r2SCAN predicts that Hf2PdSb3(001) (P-4m2) has a surface energy σ of 0.74 J/m^2.
r2SCAN gives the (112) surface of ZrVO4 (I41/a) a surface energy σ of 1.06 J/m^2.
r2SCAN predicts that Cu3Nb2O8(001) (P-1) has a surface energy σ of 0.77 J/m^2.
r2SCAN predicts that BaY4Si5O17(001) (P21/m) has a surface energy σ of 1.26 J/m^2.
r2SCAN gives Sc4BiS2(131) (Cmcm) a surface energy σ of 0.90 J/m^2.
r²SCAN+rVV10 gives Au4In3Sn(110) (Pmm2) a surface energy σ of 0.83 J/m^2.
r2SCAN gives HfMoSb4(20-3) (Cm) a surface energy σ of 0.93 J/m^2.
r2SCAN predicts that the (201) facet of iron disilicide (FeSi2) (Cmce) (spin-restricted) has a surface energy σ of 2.34 J/m^2.
r2SCAN gives Ca2RhIrO6(10-1) (C2/m) a surface energy σ of 1.10 J/m^2.
r2SCAN predicts that Ba5Ir6O18(110) (Im-3) has a surface energy σ of 0.72 J/m^2.
r2SCAN predicts that orthorhombic YTiO3(100) has a surface energy σ of 1.32 J/m^2.
r2SCAN gives KY(TeO3)2(102) (Pnma) a surface energy σ of 0.41 J/m^2.
r2SCAN gives ZrFe3(10-10) (P63/mmc) a surface energy σ of 2.27 J/m^2.
r²SCAN+rVV10 predicts that K2Sb4S7(112) (C2/c) has a surface energy σ of 0.35 J/m^2.
r2SCAN predicts that the (100) surface of NaLiSi2O5·2H2O (C2/c) has a surface energy σ of 0.57 J/m^2.
r2SCAN gives the (0001) surface of Ta6Zn7 (R-3m) a surface energy σ of 2.25 J/m^2.